Calculated properties

LAK on r²SCAN geometries gives GaN (P63mc) with Be on 2.08% of the Ga sites (9.2×10²⁰ cm⁻³) (periodic array of neutral dopants, at the undoped r2SCAN lattice, no spin-orbit coupling) (remark: not checked against measurements) a Fermi level depth below the valence band maximum (undoped host, rigid-band approximation, same hole concentration) of 0.133 eV and a rigid-band DOS at E_F of the host at the same p-type carrier concentration of 1.1e+22 per eV per cm³.

r2SCAN predicts that the F-43m SiGe host with boron incorporated at 1.56% of the silicon lattice positions (3.7×10²⁰ cm⁻³) (neutral dopants arranged periodically in an ordered alloy, fixed undoped r2SCAN cell, without spin-orbit interaction) (remark: not checked against measurements) has a Fermi level depth below the valence band maximum (undoped host, rigid-band approximation, same hole concentration) of 0.190 eV and a rigid-band DOS at E_F of the host at the same p-type carrier concentration of 3e+21 per eV per cm³.

LAK on r²SCAN geometries predicts that the F-43m SiGe host with thallium incorporated at 3.12% of the germanium lattice positions (7.3×10²⁰ cm⁻³) (neutral dopants arranged periodically in an ordered alloy, fixed undoped r2SCAN cell, without spin-orbit interaction) (remark: not checked against measurements) has a hole Fermi energy measured down from the top of the valence band of 0.260 eV and a Fermi level position below the conduction band minimum of 1.216 eV.

r2SCAN gives Ga-substituted Si3Ge (P-4m2, 12.5% of the Ge sublattice, dopant concentration 1.5×10²¹ cm⁻³) (neutral dopants arranged periodically in an ordered alloy, fixed undoped r2SCAN cell, without spin-orbit interaction) (remark: not checked against measurements) a hole Fermi energy measured down from the top of the valence band of 0.410 eV and a Fermi level position below the conduction band minimum of 0.900 eV.

HSE06 on r²SCAN geometries predicts that the F-43m InP host with silicon incorporated at 3.7% of the phosphorus lattice positions (7.3×10²⁰ cm⁻³) (periodically arranged neutral impurities, cell dimensions from r2SCAN+rVV10 for the undoped crystal, no spin-orbit interaction) (remark: not checked against measurements) has a Fermi level depth below the valence band maximum (undoped host, rigid-band approximation, same hole concentration) of 0.204 eV and a rigid-band DOS at E_F of the host at the same p-type carrier concentration of 5.5e+21 per eV per cm³.

TASK on r²SCAN geometries predicts that In-substituted Si3Ge (P-4m2, 4.17% of the Si sublattice, dopant concentration 1.5×10²¹ cm⁻³) (ordered alloy, periodic array of neutral dopants, site beside 2 Si and 2 Ge, at the undoped r2SCAN lattice, site symmetry mm2, no spin-orbit coupling) (remark: not checked against measurements; another form is close in energy, and other methods may prefer it) has an ε_v − ε_F for the undoped host with a jellium background at matched hole concentration of 0.478 eV.

r2SCAN gives Si3Ge in the P-4m2 structure with 0.694% substitution of Si by In (2.5×10²⁰ cm⁻³) (ordered alloy, periodic array of neutral dopants, site beside 2 Si and 2 Ge, at the undoped r2SCAN lattice, site symmetry mm2, no spin-orbit coupling) (remark: not checked against measurements; another form is close in energy, and other methods may prefer it; the Fermi level is uncertain) a hole Fermi energy measured down from the top of the valence band of 0.165 eV and a Fermi level position below the conduction band minimum of 0.639 eV.

TASK on r²SCAN geometries gives SiGe:Tl (F-43m, [Tl] = 1.5×10²¹ cm⁻³, 6.25% of the Si sublattice) (neutral dopants arranged periodically in an ordered alloy, fixed undoped r2SCAN cell, without spin-orbit interaction) (remark: not checked against measurements) a hole Fermi energy measured down from the top of the valence band of 0.431 eV and a Fermi level position below the conduction band minimum of 1.293 eV.

TASK on r²SCAN+rVV10 geometries predicts that 2H-phase MoSe2 (P63/mmc) with 1% As-for-Se substitution (dopant concentration 3.2×10²⁰ cm⁻³) (layered bulk, neutral dopants in a periodic supercell, undoped r2SCAN+rVV10 lattice parameters, without SOC) (remark: not checked against measurements) has a hole Fermi energy measured down from the top of the valence band of 0.166 eV and a Fermi level position below the conduction band minimum of 1.355 eV.

r²SCAN on r²SCAN+rVV10 geometries predicts that 2H-WSe2 (P63/mmc) with V on 2% of the W sites (3.2×10²⁰ cm⁻³) (bulk layered crystal, periodic array of neutral dopants, at the undoped r2SCAN+rVV10 lattice, no spin-orbit coupling) (remark: not checked against measurements; the sampled k-points may miss some valleys) has an ε_v − ε_F for the undoped host with a jellium background at matched hole concentration of 0.199 eV.

r2SCAN predicts that the F-43m InAs host with cadmium incorporated at 1.56% of the indium lattice positions (2.8×10²⁰ cm⁻³) (periodically arranged neutral impurities, cell dimensions from r2SCAN+rVV10 for the undoped crystal, no spin-orbit interaction) (remark: not checked against measurements) has an ε_v − ε_F for the undoped host with a jellium background at matched hole concentration of 0.115 eV.

LAK on r²SCAN geometries gives boron-doped 3C-SiC (F-43m) with [B_Si] = 4.5×10²⁰ cm⁻³ (0.926% of that sublattice) (periodic neutral impurities, r2SCAN lattice of the undoped host, spin-orbit coupling neglected) (remark: not checked against measurements) an ε_v − ε_F for the undoped host with a jellium background at matched hole concentration of 0.068 eV.